Simulation summary

Nb₃Ni₂₀B₆ (#225) by r2SCAN -> average net Bader charge per Nb atom 1.39 e, average net Bader charge per Ni atom -0.11 e, average net Bader charge per B atom -0.32 e
Na₆PdAu₂ (#166) by r2SCAN -> average net Bader charge per Na atom 0.74 e, average net Bader charge per Pd atom -1.18 e, average net Bader charge per Au atom -1.64 e
Li₂Pt₃Sb₂ (#160) by r2SCAN -> average net Bader charge per Li atom 0.87 e, average net Bader charge per Pt atom -0.96 e, average net Bader charge per Sb atom 0.57 e
Zr₄CrZn₃ (#123) by r2SCAN -> average net Bader charge per Zr atom 1.07 e, average net Bader charge per Cr atom -0.96 e, average net Bader charge per Zn atom -1.11 e
anti-ThCr2Si2-type Ce2BiO2 (I4/mmm) by r2SCAN -> average net Bader charge per Ce atom 1.95 e, average net Bader charge per Bi atom -1.26 e, average net Bader charge per O atom -1.33 e
BaZn3Al3 (P21/m) by r2SCAN -> average net Bader charge per Ba atom 1.15 e, average net Bader charge per Zn atom -0.87 e, average net Bader charge per Al atom 0.49 e
AlVO₃ (#2) by r²SCAN+U -> average net Bader charge per Al atom 2.59 e, average net Bader charge per V atom 1.95 e, average net Bader charge per O atom -1.51 e
FeH3C4PO4 (Cc) by r²SCAN+rVV10 -> average net Bader charge per Fe atom 0.72 e, average net Bader charge per H atom -0.50 e, average net Bader charge per C atom 0.95 e, average net Bader charge per P atom 1.83 e, average net Bader charge per O atom -1.21 e
C₁₆H₁₀FNOS (#2) by r²SCAN+rVV10 -> average net Bader charge per C atom 0.11 e, average net Bader charge per H atom 0.09 e, average net Bader charge per O atom -1.17 e, average net Bader charge per N atom -1.26 e, average net Bader charge per S atom 0.58 e, average net Bader charge per F atom -0.70 e
Na₂La₂PaSe₆ (#12) by r²SCAN+rVV10 -> average net Bader charge per Na atom 0.86 e, average net Bader charge per La atom 1.84 e, average net Bader charge per Pa atom 2.11 e, average net Bader charge per Se atom -1.25 e
LiCa₂MnH₆ (#225) by r2SCAN -> average net Bader charge per Li atom 0.86 e, average net Bader charge per Ca atom 1.43 e, average net Bader charge per Mn atom 0.38 e, average net Bader charge per H atom -0.68 e
Rb3PuF6 (P21/c) by r²SCAN+U -> average net Bader charge per Rb atom 0.91 e, average net Bader charge per Pu atom 2.27 e, average net Bader charge per F atom -0.83 e
Sc₅RuGa₄ (#123) by r2SCAN -> average net Bader charge per Sc atom 1.42 e, average net Bader charge per Ru atom -1.76 e, average net Bader charge per Ga atom -1.33 e
Ca₃ScHf₂P₆ (#12) by r2SCAN -> average net Bader charge per Ca atom 1.42 e, average net Bader charge per Sc atom 1.72 e, average net Bader charge per Hf atom 1.97 e, average net Bader charge per P atom -1.66 e
Hf3NbB4 (Amm2) by r2SCAN -> average net Bader charge per Hf atom 1.43 e, average net Bader charge per Nb atom 0.79 e, average net Bader charge per B atom -1.27 e
Nb4FeBi2 (I4/mcm) by r2SCAN -> average net Bader charge per Nb atom 0.62 e, average net Bader charge per Fe atom -0.78 e, average net Bader charge per Bi atom -0.85 e
TaWTe₄ (#31) by r²SCAN+rVV10 -> average net Bader charge per Ta atom 1.21 e, average net Bader charge per W atom 0.54 e, average net Bader charge per Te atom -0.44 e
K₄Cm₂(CO₃)₃F₄ (#5) by r2SCAN -> average net Bader charge per K atom 0.89 e, Bader partial charge averaged over Cm sites 2.25 e, average net Bader charge per C atom 2.34 e, average net Bader charge per O atom -1.31 e, average net Bader charge per F atom -0.82 e
Hf₂NiAg₃ (#99) by r2SCAN -> average net Bader charge per Hf atom 1.57 e, average net Bader charge per Ni atom -0.83 e, average net Bader charge per Ag atom -0.77 e
C₆H₆O₂S (#14) by r²SCAN+rVV10 -> average net Bader charge per C atom 0.23 e, average net Bader charge per H atom 0.17 e, average net Bader charge per O atom -1.19 e, average net Bader charge per S atom -0.06 e
AuSbSe (#31) by r²SCAN+rVV10 -> average net Bader charge per Au atom -0.30 e, average net Bader charge per Sb atom 0.74 e, average net Bader charge per Se atom -0.44 e
Cs₂NpNb₃O₁₂ (#166) by r2SCAN -> average net Bader charge per Cs atom 0.92 e, average net Bader charge per Np atom 2.98 e, average net Bader charge per Nb atom 2.92 e, average net Bader charge per O atom -1.13 e
Cs₂Li₂HfPo₄ (#21) by r²SCAN+rVV10 -> average net Bader charge per Cs atom 0.77 e, average net Bader charge per Li atom 0.87 e, average net Bader charge per Hf atom 1.59 e, average net Bader charge per Po atom -1.22 e
Al₄Cr₂O₉ (#165) by r²SCAN+U -> average net Bader charge per Al atom 2.59 e, average net Bader charge per Cr atom 1.86 e, average net Bader charge per O atom -1.56 e
Sc₂NiPdBi₂ (#6) by r2SCAN -> average net Bader charge per Sc atom 1.56 e, average net Bader charge per Ni atom -0.85 e, average net Bader charge per Pd atom -1.16 e, average net Bader charge per Bi atom -0.56 e
Sc₆Au₅Sn (#71) by r2SCAN -> average net Bader charge per Sc atom 1.62 e, average net Bader charge per Au atom -1.71 e, average net Bader charge per Sn atom -1.18 e
C₂₂H₃₂N₂O₅ (#1) by r²SCAN+rVV10 -> average net Bader charge per C atom 0.31 e, average net Bader charge per H atom 0.06 e, average net Bader charge per O atom -1.22 e, average net Bader charge per N atom -1.30 e
AgZn₂Ga₃ (#70) by r2SCAN -> average net Bader charge per Ag atom -0.31 e, average net Bader charge per Zn atom 0.12 e, average net Bader charge per Ga atom 0.02 e
Zr₁₂AlSn₃ (#123) by r2SCAN -> average net Bader charge per Zr atom 0.53 e, average net Bader charge per Al atom -1.27 e, average net Bader charge per Sn atom -1.69 e
TiNb₃Cr₈ (#156) by r2SCAN -> average net Bader charge per Ti atom 1.33 e, average net Bader charge per Nb atom 0.75 e, average net Bader charge per Cr atom -0.45 e
Mo₂FeB₂ (#127) by r2SCAN -> average net Bader charge per Mo atom 0.76 e, average net Bader charge per Fe atom 0.26 e, average net Bader charge per B atom -0.89 e
TlMoH₂Cl₈ (#2) by r²SCAN+U+rVV10 -> average net Bader charge per Tl atom 0.84 e, average net Bader charge per Mo atom 2.17 e, average net Bader charge per H atom 0.38 e, average net Bader charge per Cl atom -0.47 e